DFT results

compound; symmetry; system; functional; remark; result
surface reaction SiICH₂CHCH₂(a) → CH₂CHCH₂(a) + SiI(a) over Si-terminated IrSi(011) (axes b < a < c); -; -; RPBE//rev-vdW-DF2; -; activation energy from the adsorbed reactant 0.96 eV
Pd₉Hf₅P₇; Amm2, orthorhombic; r2SCAN-relaxed structure, a < c < b; r2SCAN + SOC + Boltzmann transport with a constant mean free path; "the same calculation in r2SCAN missed its lab check; so anisotropic that a polycrystal's value can lie far from the mean"; "apparent carrier density 1/(e·abs(⟨RH⟩)) at 295 K 1.13 ×10²² cm⁻³; Hall mobility μH at 295 K per nanometer of mean free path 0.957 cm²/Vs"
gaseous Si(NMe2)3(OMe); -; name: tris(dimethylamino)(methoxy)silane; binary-encounter-Bethe (BEB) theory on Hartree-Fock orbitals with an ωB97M-V threshold; not checked against measurements; "Maxwellian-averaged ionization rate coefficient at an electron temperature of 2 eV 7.7e-16 m³/s; Maxwellian-averaged ionization rate coefficient at an electron temperature of 3 eV 5.5e-15 m³/s; Maxwellian-averaged ionization rate coefficient at an electron temperature of 5 eV 3.5e-14 m³/s; Maxwellian-averaged ionization rate coefficient at an electron temperature of 10 eV 1.9e-13 m³/s"
[Hg(C₃H₄N₂)(OH)(H₂O)]⁺ in aqueous solution; -; "T-shaped, singlet, ligand bound by 1 ring N, protonated at ring N; ligand, in any protonation state: pyrazole"; ωB97M-V/SMD//B3LYP-D4 with no outer waters; -; "Wiberg bond order between mercury and the coordinated ring nitrogen 0.37; Hg-OH bond order (Wiberg) 0.48"
aqueous cleavage of the Si-N bond of Si(NH2)2-NH in the ring Si(NH2)2NH(SiH2NH) (a cluster model of silicon nitride) by water; -; pure water, 3 explicit water molecules added, via the associative pathway; ωB97M-V/SMD//B3LYP-D4; "this method missed its lab check; the change with temperature is unreliable; ωB97M-V's Si-N barriers are far below those from measured etch rates"; "Gibbs free energy of activation ΔG‡ at 80 °C for the greatest climb from the reactants or any previously reached minimum 82.5 kJ/mol; log10 k (Eyring, per bond, k in s⁻¹, 80 °C, pure water) 0.7; Gibbs free energy of activation ΔG‡ at 160 °C for the greatest climb from the reactants or any previously reached minimum 95.8 kJ/mol; log10 k (Eyring, per bond, k in s⁻¹, 160 °C, pure water) 1.4"
FSG (SiOF) with 7 at.% F (modeled as Si₃₆F₈O₆₈); -; one Kr atom, guest in the most stable position of one cell, its centre 2.99 Å from the nearest atom of the empty glass, nearest guest–host pair Kr–F at 3.12 Å; r2SCAN on r2SCAN+rVV10 geometries; "not checked against measurements; the glass is a bond-switching model"; solution energy (relative to the free gas, negative if bound) -0.02 eV
the gas-phase ion-pair formation e⁻ + MoCpCl2 → MoCpCl⁺ + Cl⁻ + e⁻; -; -; PBE0-D3(BJ)//ωB97X-D3(BJ); not checked against measurements; reaction threshold energy from thermochemistry at 0 K 6.89 eV
TiZrPb₂O₆; R3m, rhombohedral; W_Pb center, Wyckoff 3a site, 9-fold coordinated by O, mean neighbour distance 2.77 Å; HSE; "spin-orbit coupling matters here, and is left out; less sure for a partly filled d or f shell; the host's gap is unsure"; "transition level ε(4+/3+) measured from the VBM 2.52 eV; transition level ε(4+/3+) measured down from the CBM 1.41 eV; transition level ε(3+/2+) measured from the VBM 2.77 eV; transition level ε(3+/2+) measured down from the CBM 1.16 eV; transition level ε(2+/0) measured from the VBM 2.90 eV; transition level ε(2+/0) measured down from the CBM 1.03 eV"
SiCl₂N(C(CH₃)(NCH(CH₃)₂))(CH(CH₃)₂)* → SiClN(C(CH₃)(NCH(CH₃)₂))(CH(CH₃)₂)* + Cl* on the Ni/Si-terminated NiSi(111) surface; -; -; RPBE//rev-vdW-DF2; the barrier may be too low, as DFT didn't follow the whole path; activation energy from the adsorbed reactant 0.45 eV
O₃ adsorbed on the chlorine-terminated Si₀.₅Ge₀.₅(100) surface with a (2×1) dimer reconstruction and a single Cl on each dimer atom; -; coverage 0.82 × 10¹⁴ cm⁻², molecular state; ωB97M-V//r2SCAN+rVV10; "not checked against measurements; one random arrangement of the alloy; at best metastable, as a reacted form is lower in r2SCAN+rVV10; a bond of the surface opens"; adsorbate binding energy Eb (more negative = stronger binding) -1.79 eV
interstitial H in amorphous InGaZnO4; -; charge -1, with H bonded to Ga at 1.55 Å, and 2.72 Å from the nearest O; r²SCAN; "a learned potential made the glass; this method's wavenumbers just missed their lab check"; "highest harmonic wavenumber of H 1938 cm⁻¹; net Bader charge of H -0.38 e"
aqueous-phase ligand exchange between [WO₂(OH)₂(H₂O)₂] and HF yielding [WO₂F(OH)(H₂O)₂] + H₂O; -; -; r2SCAN-D4/SMD//B3LYP-D4 with 12 explicit outer waters; not checked against measurements, and ωB97M-V/SMD's mean absolute error on binding constants is 1.8 log units; log K at 25 °C 1.7